Calculated properties

the CH2 adsorbate on Rh(111) precovered with acetylacetonate (acac) at an areal density of 1.9 nm⁻² (1.57 nm² cell, acac: acetylacetonate) was studied in rev-vdW-DF2 (remark: this method missed its lab check on clean surfaces; the clean surface's cell may differ in width), where its change in adsorption energy from the clean surface (positive if weaker) equals 0.12 eV. Within ωB97M-V/SMD//B3LYP-D4, the first intermediate in the aqueous cleavage of the Si-N bond of SiCl(OH)2-NHSiH3 (a cluster model of nitride with leftover Cl) by OH⁻ with N(CH3)4⁺ (3 further explicit waters, etchant at 1 mol/L, its parts already together, associative path; at this point: adduct) is found to have a Si-N Wiberg bond order (bond to the leaving group) of 0.77, an intrinsic atomic orbital charge on the central Si of 1.76 e and an intrinsic atomic orbital charge on the leaving N of -1.18 e. Vanadium (V, which isn't a vacancy) on Zn's site in wurtzite ZnO [P63mc] (net spin 1 μB at charge +2 and 2 μB at charge +1) was studied in HSE06 + one-dimensional multiphonon theory (remark: other routes probably dominate; such values missed their lab check badly, and real capture can be far faster), where its direct multiphonon capture cross-section at 300 K (electron capture at charge +2) equals 3.8e-16 cm², its direct multiphonon capture cross-section at 150 K (electron capture at charge +2) equals 8.4e-16 cm², its direct multiphonon capture cross-section at 450 K (electron capture at charge +2) equals 2.3e-16 cm², its direct multiphonon capture coefficient at 300 K (electron capture at charge +2) equals 9e-09 cm³/s, its activation energy of the capture cross-section near 300 K (electron capture at charge +2) equals -0.03 eV and its direct multiphonon capture cross-section at 300 K (hole capture at charge +1) equals 8.8e-21 cm². neutral hydrolysis of the Sn–N bond of Sn(OH)3-NHSn(OH)3 (a model cluster for the oxidized tin nitride surface) in water (hydrolysis pathway, in pure water, 3 extra water molecules treated explicitly) was studied in r2SCAN-D4/SMD//B3LYP-D4 (remark: this method missed its lab check; includes the metal's uptake of water; the metal may hold too few waters; forms with a further bridge, which can be much lower, were left out), where its Gibbs energy of the reactant complex relative to the separated reactants (25 °C) equals -125.5 kJ/mol and its Gibbs energy of the product complex relative to the separated reactants (25 °C) equals -133.4 kJ/mol. A C atom (bonded to O and 2 C; one of 2 alike) of intact adsorbed acetylacetone (enol) on bare zinc-blende ZnS(110) (coverage 0.82 per nm²) was studied in PBEsol ΔSCF on r2SCAN+rVV10 geometries (remark: its lab check passed, but had no case like this; less sure, as electrons probably drifted into a level that the hole pulls down), where its core-level C 1s binding energy (from the vacuum level of the adsorbate-free surface, calibrated to one measured line) equals 292.76 eV. the second intermediate in the aqueous cleavage of the Ge-Ge bond of Ge(GeH3)(OH)2-GeH3 (a cluster model of germanium) by HF (4 further explicit waters, etchant at 1 mol/L, associative path; at this point: with the bond broken and a new group on the center) was studied in B3LYP-D4/C-PCM, where its Ge-Ge distance (bond to the leaving group) equals 4.187 Å, its Ge-F distance (new bond) equals 1.788 Å and its angle between the new bond and the bond to the leaving group equals 146 degrees. Within r²SCAN, hydrogen interstitial (H_i) in amorphous In-Sb oxide with In:Sb = 5:1 (charge -1, hydroxyl O bonded to In at 2.19 and 2.21 Å, next O at 1.85 Å from H) (remark: a learned potential made the glass; this method's wavenumbers just missed their lab check) is found to have a harmonic O-H stretch wavenumber of 3448 cm-1, a O-H bond length of 0.979 Å and a Bader charge of H of 0.58 e. Ge on Cd's site in zinc-blende CdTe [F-43m] (in its lowest form at each charge) was studied in HSE (remark: not checked against measurements), where its transition level above the valence band top at a hydrostatic volume change of -1.5% (+1/0) equals 0.734 eV, its transition level above the valence band top at a hydrostatic volume change of +1.5% (+1/0) equals 0.706 eV, its transition level above the valence band top at -2% biaxial strain in the (001) plane (+1/0) equals 0.673 eV, its transition level above the valence band top at +2% biaxial strain in the (001) plane (+1/0) equals 0.612 eV, its transition level above the valence band top at -1% strain under uniaxial stress along [110] (+1/0) equals 0.682 eV and its transition level above the valence band top at +1% strain under uniaxial stress along [110] (+1/0) equals 0.691 eV.